Calculated properties

Formula & Symmetry & Case & Method & Free-carrier plasma energy [eV] \\
\hline
orthorhombic CaGe$_2$Ni & Cmcm & - & r2SCAN, from the optical spectrum & 4.90 \\
rhombohedral Pd$_3$Se$_2$Sn$_2$ & R-3m & wavelength: 633, thickness: 10 & PBEsol, from the optical spectrum & 3.02 \\
tetragonal AsSeTh & P4/nmm & wavelength: 555, thickness: 200 & PBEsol, from the optical spectrum & 5.08 \\
rhombohedral Al$_6$MgSi$_4$ & R-3c & - & r2SCAN, from the optical spectrum & 4.55 \\
tetragonal BaNi$_4$P$_4$Y & P4/mmm & - & r2SCAN, from the optical spectrum & 4.02 \\
hexagonal SrZn$_5$ & P6/mmm & - & r2SCAN+rVV10, from the optical spectrum & 6.07 \\
hexagonal Na$_5$Pb$_3$Sb & P6$_3$/mcm & - & r2SCAN, from the optical spectrum & 3.10 \\
KIrB & P4/nmm & wavelength: 633, thickness: 10 & PBEsol, from the optical spectrum & 3.27 \\
hexagonal Al$_3$Mg$_5$Pd & P-62m & - & r2SCAN, from the optical spectrum & 5.98 \\
double perovskite Ba$_2$LiO$_6$Os & - & - & r2SCAN, from the optical spectrum & 1.14 \\
hexagonal ordered Ba$_{0.5}$Sr$_{0.5}$Mg$_2$ & P6$_3$mc & - & r2SCAN, from the optical spectrum & 3.07 \\
LuCuSi & P63/mmc & - & r2SCAN, from the optical spectrum & 3.30 \\
CsRhPd2Sb2 & P-3m1 & wavelength: 633, thickness: 10 & PBEsol, from the optical spectrum & 4.31 \\
CaGeN & P4/nmm & - & r2SCAN+rVV10, from the optical spectrum & 5.63 \\
AuSn3Sb6 & R-3m & wavelength: 633, thickness: 10 & PBEsol, from the optical spectrum & 7.11 \\
CaNb2B6 & P6/mmm & - & r2SCAN, from the optical spectrum & 4.71 \\